First-principles data

Formula & Symmetry & Method & Mean distance from Si to its 14 nearest neighbours [Å] & Mean distance from Ge to its 14 nearest neighbours [Å] \\
\hline
Ta3SiGe5 & No. 5 & r2SCAN meta-GGA & 2.925 & 2.933 \\